Simulation summary

formula	system	functional	⟨d(Si–O)⟩ over 3 O neighbors of the defect Si [Å]
α-Al2O3	silicon-hafnium pair (SiAl–HfAl), C3-symmetric defect with net charge 0	HSE06 at r2SCAN's lattice	1.717